Computed values

## SnSiGe2 [P-4m2]
PET-MAD-S 1.6 (machine-learned potential) results
energy of mixing from SiGe and SnGe in the F-43m structure: 47.97 meV/atom

## SnSi3Ge4 [P-43m]
DFT-PBEsol results
energy of mixing from SiGe and SnGe in the F-43m structure: 39.48 meV/atom

## cubic Sn₃SiGe₄ [P4̄3m]
PET-MAD-S 1.6 (machine-learned potential) results
energy of mixing from SiGe and SnGe in the F-43m structure: 29.66 meV/atom